Formula	Symmetry	Case	Functional	Remark	Result
copper interstitial in amorphous HfO2	-	defect charge +1, EF at mid-gap, mean over cells (lowest-energy site in each)	HSE06 on r2SCAN geometries	not checked against measurements; a learned potential made the glass; the glass settled further in some cells	solution energy (against a free Cu atom) -2.50 eV
iridium interstitial in amorphous Ni60Nb40	-	optimized from starting points in the largest free-volume pockets, avg. over sites	PBEsol on r2SCAN geometries	not checked against measurements; a learned potential made the glass	solution energy (against bulk Ir) -0.43 eV; solution energy at the easiest hop's saddle (against bulk Ir) 1.12 eV
an extra Bi atom in fluorosilicate glass (SiOF) with 7% F	-	charge 0, mean over cells' lowest sites	DD-PBE0 on r2SCAN geometries	not checked against measurements; the glass is a bond-switching model	solution energy (against a free Bi atom) 0.46 eV
CoSi2	Fm-3m	Li on Si's site	RPBE on r2SCAN geometries	not checked against measurements	solution energy (against bulk Li and bulk Si) 1.30 eV
a-C:H (36 at.% H, C96H54)	-	one Ne atom, energetically preferred site in one glass model, centered 2.42 Å from the nearest atom of the unperturbed network, closest approach Ne–H at 2.48 Å	r2SCAN on r2SCAN+rVV10 geometries	not checked against measurements; the glass is a bond-switching model	solution energy (from the free gas, negative if bound) -0.03 eV
single K impurity atom in a borosilicate glass of composition four B to 15 Si	-	defect charge +1, EF at mid-gap, mean over cells (lowest-energy site in each)	r2SCAN+rVV10 on r2SCAN geometries	not checked against measurements; the glass is a bond-switching model	solution energy (against bulk K) -2.60 eV; solution energy (against a free K atom) -3.52 eV
an extra Ir atom in hydrogenated amorphous silicon carbonitride (SiCN:H) with 39% H	-	charge +3, Fermi level at mid-gap, mean over cells' lowest sites	PBEsol on r2SCAN geometries	not checked against measurements; the glass is a bond-switching model; the glass settled further in some cells	solution energy (against bulk Ir) 6.57 eV; solution energy (against a free Ir atom) -1.80 eV
organosilicate glass (SiCOH) with one methyl group to three Si (modelled as Si30C10O55H30)	-	one CO molecule, at one cell's lowest site, centred 3.03 Å from the nearest atom of the undisturbed glass, closest contact C to H 2.91 Å	r2SCAN+rVV10	not checked against measurements; the glass is a bond-switching model	solution energy (from the free gas, negative if bound) -0.24 eV; zero-point correction to the solution energy 0.02 eV
aluminum interstitial in amorphous Ta4N	-	optimized from starting points in the largest free-volume pockets, avg. over sites	r2SCAN	not checked against measurements; a learned potential made the glass	solution energy (against bulk Al) -0.41 eV
lanthanum interstitial in amorphous Ta2N	-	optimized from starting points in the largest free-volume pockets, avg. over sites	RPBE on r2SCAN geometries	not checked against measurements; a learned potential made the glass; the glass settled further at some sites	solution energy (against bulk La) 1.01 eV
ruthenium interstitial in amorphous Al3O3N	-	defect charge +1, EF at mid-gap, mean over cells (lowest-energy site in each)	PBEsol on r2SCAN geometries	not checked against measurements; a learned potential made the glass	solution energy (against bulk Ru) 3.90 eV; solution energy (against a free Ru atom) -3.87 eV
aluminum interstitial in amorphous Zn2SiO4	-	defect charge +3, EF at mid-gap, mean over cells (lowest-energy site in each)	r2SCAN	not checked against measurements; a learned potential made the glass	solution energy (against bulk Al) -5.28 eV; solution energy (against a free Al atom) -8.87 eV